DFT results

We ran PBE on the (0001) surface of Mg3Au (space group P63/mmc) (17.0 Å film) and found that its DOS within ~0.2 eV of E_F is 0.337 states/eV per atom.
When a neutral Hf vacancy (next to 1 S and 5 Se) in Hf3SSe5 (space group Cm) (27-atom cell) is calculated with PBE+D3(BJ), the average outward displacement of the defect's nearest neighbors is -0.051 Å and the displacement d_max of the most displaced host atom is 0.210 Å.
When the (010) surface plane of CuAl₃ intermetallic (space group C2/m, monoclinic) (7.0 Å film) is calculated with r2SCAN, the WF is 4.27 eV.
We ran LDA on ZrCoH3 (space group Cmcm) and found that its magnetic moment is 0.10 μB per atom.
We ran LDA on SnGeS₃Se (space group C2/m, monoclinic) and found that its bulk elastic modulus is 49 GPa.
We ran PBEsol on a neutral missing selenium atom (next to 3 Mg and 1 Zn) in magnesium zinc selenide (MgZnSe₂) (space group R3m, rhombohedral) (28-atom cell) and found that its average outward displacement of the defect's nearest neighbors is -0.374 Å and its displacement d_max of the most displaced host atom is 0.597 Å.
When a nanosheet of vanadium chloride (VCl₃) is calculated with PBE, the WF is 5.75 eV.
When SbBr₃ (space group C2/m, monoclinic) is calculated with PBEsol+D3(BJ) (remark: doubtful: it includes the strain energy of another functional's geometry), the formation energy per atom is -0.87 eV/atom. Experimentally, SbBr3 (orthorhombic) has a formation enthalpy of -259.4 kJ/mol (298 K).
We ran LAK on W substituting for Hf in HfZrTi2N4 (space group Cmmm) (1 in 4) and found that its DOS within ~0.4 eV of E_F is 0.419 states/eV per atom.
We ran LDA on the (001) surface of rock-salt InN (space group Fm-3m) (9.4 Å film) (remark: doubtful) and found that its DOS within ~0.2 eV of E_F is 0.121 states/eV per atom.
When VW₃S₄Se₄ (space group P6̄m2, hexagonal) is calculated with PBE+D3(BJ), the DOS within ~0.4 eV of E_F is 0.218 states/eV per atom, the spin polarization ratio near the Fermi energy is -24.08 % and the maximum site-projected spin moment is 0.639 μ_B.
We ran AM05 on the (110) surface plane of zinc-blende BP (16.0 Å film) and found that its CBM depth below vacuum is 5.07 eV.